First-principles data

Within rev-vdW-DF2, substitutional Zn at the Mo site 1.1 Å below the Si-terminated (112) surface of tetragonal MoSi<sub>2</sub> (Zn relaxes off the site) (remark: metastable, as a structure with a displaced host atom lies lower) is found to have a Zn height above the topmost atoms of the clean surface of 0.44 Å, a Zn displacement from the ideal lattice site of 1.61 Å, a distance from the zinc atom to its nearest silicon neighbor of 2.44 Å, a Zn Bader charge of 0.21 e and a greatest distance moved by a host atom of 0.84 Å. Within rev-vdW-DF2, Zn in place of one Ru atom in the top plane of the Ru(10-10) surface is found to have a Zn height above the topmost atoms of the clean surface of 0.17 Å, a Zn displacement from the ideal lattice site of 0.17 Å, a distance from the zinc atom to its nearest ruthenium neighbor of 2.66 Å, a Zn Bader charge of 0.20 e and a greatest distance moved by a host atom of 0.05 Å.